{"formula": "monoclinic ZrO₂", "case": "niobium–yttrium complex (NbZr–YZr), charge state 0", "xc": "r²SCAN", "remark": "such values missed their lab check, which had only other elements", "initial-state Zr 3d binding-energy shift from the perfect crystal (one atom 2.8 Å from the defect's centre) [eV]": 0.06}